crystal & space group & case & method & net magnetic moment of the vacancy supercell relative to the pristine supercell [μ_B] \\
\hline
Ca2Mg3CdP4 & P-3m1 & neutral Cd vacancy & r²SCAN & 0.00 \\